{"compound": "InSn3Te4", "space_group": "P4/mmm", "system": "Ge_Sn (site 1 of 2), 1 in every 12 substituted", "method": "r²SCAN", "lattice constant a [Å]": 4.454, "lattice constant c [Å]": 12.71, "mean distance from the doped site to its 6 nearest neighbours [Å]": 3.074, "change in volume per atom [%]": -1.085}
{"compound": "SrAg2S2", "space_group": "Fddd", "system": "La substituting for Sr, 1 in 6", "method": "r²SCAN", "lattice constant a [Å]": 8.342, "lattice constant b [Å]": 8.722, "lattice constant c [Å]": 12.75, "mean distance from the doped site to its 6 nearest neighbours [Å]": 2.936, "change in volume per atom [%]": -2.885}
{"compound": "FeSi-type RuGe", "system": "Be_Ru, Be doping level: 25%", "method": "r²SCAN", "lattice constant a [Å]": 4.816, "mean distance from the doped site to its 13 nearest neighbours [Å]": 2.775, "change in volume per atom [%]": -2.597}
{"compound": "Ru5Ir2Ni3", "space_group": "P3m1", "system": "Mo substituting for Ru (site 5 of 5), 20% Mo", "method": "GGA-PBEsol", "lattice constant a [Å]": 2.685, "lattice constant c [Å]": 20.78, "mean distance from the doped site to its 12 nearest neighbours [Å]": 2.686, "change in volume per atom [%]": 1.546}